Simulation summary

FePt4 (space group I4/m) by HISS (remark: doubtful: the cells may be in different spin or electronic states, so their differences needn't come from the stated change) => magnetic moment per atom 1.0 μB/atom
ScTiNi (space group P-62m) by DFT (PBEsol) => density of states N(E) averaged over approximately E_F ± 0.2 eV 0.738 states/eV per atom, G_VRH 30.74 GPa, Hill-averaged Young's modulus 84.78 GPa, C11 149.9 GPa, C12 124.1 GPa, C13 82.28 GPa
tetragonal BaGa(100) slab (space group I4/mmm), 11.0 Å thick film by DFT-LDA (remark: doubtful) => density of states N(E) averaged over approximately E_F ± 0.2 eV 0.958 states/eV per atom
VCo4Ga3, slab model of the (100) surface, roughly 8 Å in thickness, corresponding to a {110} face of the cubic parent by MVS (remark: doubtful) => magnetic moment per atom 0.2 μB/atom